{"formula": "Pt(CH2CHCH2)2 adsorbed on Si-terminated PtSi(011) (axes b < a < c) precovered with 15.8 Si per nm²", "case": "1.58 nm² cell", "xc": "rev-vdW-DF2", "remark": "the surface itself rearranges; the search may have missed a lower arrangement of the layer", "smallest bond length between Pt of the adsorbate and Si of the surface [Å]": 2.34, "smallest bond length between C of the adsorbate and Si of the surface [Å]": 1.94, "largest Pt-C bond length inside the adsorbate [Å]": 2.42, "longest C-C bond length in the adsorbate [Å]": 1.50}